Calculated properties

## TiSnSe4 in #10, 2D form, 1 ML
DFT-PBE results
vacuum work function: 5.70 eV

## ZrNb3C2N2 in #156, (11-20) surface, thickness t = 4.6 Å
DFT-PBEsol results
vacuum work function: 3.77 eV

## Co2NiSi6 in P-3m1, (11-20) surface, 7.5 Å film
DFT (LDA) results
vacuum work function: 5.06 eV

## NiSi, (001)-oriented slab, roughly 11 angstroms thick
DFT-PBE results
vacuum work function: 4.46 eV

## ZrN, (10-10)-oriented slab, ≈8 Å thick, Zr → Hf substitution at the outermost Zr sites
DFT-PBEsol results
vacuum work function: 3.72 eV

## In, (111)-oriented slab, ≈10 Å thick, In → Sr substitution at the outermost In sites
PBEsol+D3 results
vacuum work function: 2.41 eV

## Te-I, (0001) surface, thickness t = 9.9 Å
DFT (LDA) results
vacuum work function: 4.60 eV
experiment: Te (hexagonal, P3121): work function = 4.95 eV

## CrFeTe2 in #164, (10-10) surface, thickness t = 6.9 Å
DFT-PBE results
vacuum work function: 4.34 eV

## TiPtSi2 in #31, (010) surface, thickness t = 11.2 Å
revPBE results
vacuum work function: 3.82 eV

## IrPtGe2 in Pmn21, (100) surface, 3.7 Å film
DFT-r2SCAN results
vacuum work function: 4.94 eV

## Ge2P2Te in #164, 2D form, 2-layer
PBE+D3(BJ) results
vacuum work function: 5.07 eV

## LuNbSe6 in #6, 2D form, 1 ML
PBE+D3(BJ) results
remark: doubtful
vacuum work function: 5.37 eV

## TaSi2C2Sn in #156, (11-20) surface, thickness t = 4.7 Å
DFT-PBE results
vacuum work function: 4.60 eV

## CaCd3 in #221, (111) surface, thickness t = 10.5 Å
DFT-r2SCAN results
vacuum work function: 3.33 eV

## Mn2Al5 in P4/mbm, (100) surface, 13.2 Å film
DFT (LDA) results
vacuum work function: 4.14 eV

## CuSn4 in #68, (110) surface, thickness t = 5.6 Å
DFT-PBEsol results
vacuum work function: 4.34 eV

## L12 Fe3Pt in #221, (111) surface, thickness t = 6.4 Å
PW91 results
vacuum work function: 4.68 eV

## ZrTi2N3 in #164, (10-10) surface, thickness t = 10.6 Å
DFT-r2SCAN results
vacuum work function: 4.02 eV

## Y4AgHg2In in #166, (11-20) surface, thickness t = 7.8 Å
r2SCAN+rVV10 results
vacuum work function: 3.78 eV

## PtPdSi2 in #11, (001) surface, thickness t = 12.1 Å
DFT-r2SCAN results
vacuum work function: 4.75 eV

## L12 TiCo3 in #221, (111) surface, thickness t = 10.2 Å
DFT-PBE results
vacuum work function: 4.44 eV

## TiCrO4 in Cmmm, (010) surface, 13.0 Å film
DFT-PBE results
vacuum work function: 6.01 eV

## CuTe, sheet
DFT-PBEsol results
vacuum work function: 4.40 eV

## ordered Hf0.5Ti0.5Si in #11, (010) surface, thickness t = 5.5 Å
DFT-PBEsol results
vacuum work function: 4.04 eV

## VO2(R), (100) surface, thickness t = 4.5 Å
DFT-PBE results
vacuum work function: 5.29 eV
experiment: VO2 (P21/c): work function = 4.81 eV

## Zr2SiGe in P21/m, (010) surface, 7.7 Å film
DFT-r2SCAN results
vacuum work function: 3.51 eV

## ordered PdSi0.5Ge0.5 in #26, (010) surface, thickness t = 12.3 Å
DFT-r2SCAN results
vacuum work function: 4.34 eV

## NbNi3 in #59, (100) surface, thickness t = 4.3 Å
DFT-PBE results
vacuum work function: 4.77 eV

## PtCu5 in #164, (10-10) surface, thickness t = 4.5 Å
DFT-PBEsol results
vacuum work function: 4.81 eV

## RuTi in #221, (110) surface, thickness t = 12.8 Å
DFT-r2SCAN results
vacuum work function: 4.52 eV

## α-WSi2, (001) surface, thickness t = 3.9 Å
DFT-PBE results
vacuum work function: 4.48 eV
experiment: WSi2 (I4/mmm): work function = 4.7 eV (300 K)

## Re3N in P-6m2, (11-20) surface, 8.4 Å film
rev-vdW-DF2 results
vacuum work function: 5.08 eV